AlP (space group F-43m) doped with 7.6×10²⁰ cm⁻³ S occupying 3.12% of the P sublattice, periodic charge-neutral doping, pristine r2SCAN lattice constants, SOC not included by HSE06 on r²SCAN geometries (remark: not checked against measurements) -> height of the Fermi level above the conduction band bottom for rigid-band doping of the pure crystal to the same free-electron density 0.363 eV, rigid-band DOS at EF of the host at the same n-type carrier concentration 3.6e+21 per eV per cm³
MgZnO2 (Pmc2₁) with 6.25% Hf substitution for Mg (1.3×10²¹ cm⁻³), non-SOC calculation, ordered alloy host at its undoped r2SCAN lattice constants, periodic neutral impurity array by r2SCAN (remark: not checked against measurements) -> Fermi energy measured from the bottom of the conduction band in the dopant-free host with as many added electrons and a uniform neutralizing background 1.576 eV
2H-MoS2 (P63/mmc) with I on 6.25% of the S sites (2.3×10²¹ cm⁻³), bulk layered crystal, periodic array of neutral dopants, at the undoped r2SCAN+rVV10 lattice, no spin-orbit coupling by LAK on r²SCAN+rVV10 geometries (remark: not checked against measurements) -> height of the Fermi level above the conduction band bottom for rigid-band doping of the pure crystal to the same free-electron density 0.181 eV, rigid-band DOS at EF of the host at the same n-type carrier concentration 2e+22 per eV per cm³
BP (F-43m) with Si on 6.25% of the B sites (2.7×10²¹ cm⁻³), periodic array of neutral dopants, at the undoped r2SCAN lattice, no spin-orbit coupling by LAK on r²SCAN geometries (remark: not checked against measurements) -> Fermi energy measured from the bottom of the conduction band in the dopant-free host with as many added electrons and a uniform neutralizing background 0.462 eV
α-Ga2O3 (R-3c) with Hf on 6.25% of the Ga sites (2.6×10²¹ cm⁻³), periodic array of neutral dopants, at the undoped r2SCAN lattice, no spin-orbit coupling by r2SCAN (remark: not checked against measurements) -> Fermi level position above the CBM 1.683 eV
InGaZnO4 (R3m) with Zr on 4% of the Zn sites (4.9×10²⁰ cm⁻³), crystal with Ga and Zn in separate layers, periodic array of neutral dopants, at the undoped r2SCAN lattice, no spin-orbit coupling by LAK on r²SCAN geometries (remark: not checked against measurements) -> height of the Fermi level above the conduction band bottom for rigid-band doping of the pure crystal to the same free-electron density 1.107 eV, rigid-band DOS at EF of the host at the same n-type carrier concentration 1.7e+21 per eV per cm³
InAlP2 (P-4m2) with 6.25% of the P sites occupied by Se (1.4×10²¹ cm⁻³), non-SOC calculation, ordered alloy host at its undoped r2SCAN lattice constants, periodic neutral impurity array by LAK on r²SCAN geometries (remark: not checked against measurements) -> height of the Fermi level above the conduction band bottom for rigid-band doping of the pure crystal to the same free-electron density 0.358 eV, rigid-band DOS at EF of the host at the same n-type carrier concentration 7.4e+21 per eV per cm³
GaP (space group F-43m) doped with 7.7×10²⁰ cm⁻³ S occupying 3.12% of the P sublattice, periodic charge-neutral doping, pristine r2SCAN lattice constants, SOC not included by HSE06 on r²SCAN geometries (remark: not checked against measurements; the sampled k-points may miss some valleys) -> Fermi energy measured from the bottom of the conduction band in the dopant-free host with as many added electrons and a uniform neutralizing background 0.232 eV
Al_Cd-doped wurtzite CdS (P63mc, 6.25% of Cd sites, 1.2×10²¹ cm⁻³), periodically arranged neutral impurities, cell dimensions from r2SCAN+rVV10 for the undoped crystal, no spin-orbit interaction by r2SCAN (remark: not checked against measurements) -> height of the Fermi level above the conduction band bottom for rigid-band doping of the pure crystal to the same free-electron density 1.348 eV, rigid-band DOS at EF of the host at the same n-type carrier concentration 2.3e+21 per eV per cm³
Zn2SnO4 (P4122) with Mo/(Mo+Zn) = 3.12% (7.7×10²⁰ cm⁻³), periodic supercell, dopant charge state q = 0, site next to 6 O, undoped r2SCAN cell parameters, SOC not included by TASK on r²SCAN geometries (remark: not checked against measurements) -> Fermi level position above the CBM 0.874 eV
cubic SrTiO3 (Pm-3m) containing 6.2×10²⁰ cm⁻³ substitutional Ta on Ti sites (3.7% site fraction), periodic charge-neutral doping, pristine r2SCAN lattice constants, SOC not included by r2SCAN (remark: not checked against measurements; forms that distort the whole host were lower) -> Fermi energy measured from the bottom of the conduction band in the dopant-free host with as many added electrons and a uniform neutralizing background 0.112 eV
GaAlAs2 (P-4m2) with Si on 12.5% of the Al sites (1.4×10²¹ cm⁻³), ordered alloy, periodic array of neutral dopants, at the undoped r2SCAN lattice, no spin-orbit coupling by r2SCAN (remark: not checked against measurements; the sampled k-points may miss some valleys) -> Fermi energy measured from the bottom of the conduction band in the dopant-free host with as many added electrons and a uniform neutralizing background 0.548 eV